Crystal & Symmetry & Case & Theory & E_strain [meV/atom] & Uniaxial stress (tension positive) [GPa] \\
\hline
Pb4Sn3S6Se & Cm & +2% uniaxial strain along [010], other dimensions held & r²SCAN & 2.664 & 1.671 \\